DFT results

crystal  case  theory  remark  ε(0/-2) − E_VBM, a-HfO2 [eV]
interstitial O near the interface of amorphous HfO2 on amorphous SiO2  4.0 Å into the amorphous SiO2 from interface 1, bonded to 2 O at charge +2, bonded to 3 Hf at charge -2  HISS  one site in one model; the defect moves or rebonds away from this site; not converged with the cell's size; its depth differs with its charge; the same calculation in HSE06 missed its lab check  2.12